With PBE+D3, we obtain for a (110) slab of cubic CdO (cadmium oxide) (F-43m) (10.9 Å film) an ionization energy of 5.68 eV.
Calculations on the (100) surface of GaAl2As3 (Imm2) (10.2 Å film) with r2SCAN yield an ionization energy of 5.49 eV.